| formula | space group | case | method | Se p-orbital character of the CBM in the freestanding monolayer [%] | Si s contribution to the monolayer conduction band minimum [%] | Si p-orbital character of the CBM in the freestanding monolayer [%] |
|---|---|---|---|---|---|---|
| Si$_{2}$Se | Pmmn, orthorhombic | orbitals: Se Si | r2SCAN+D4 | 3 | 14 | 69 |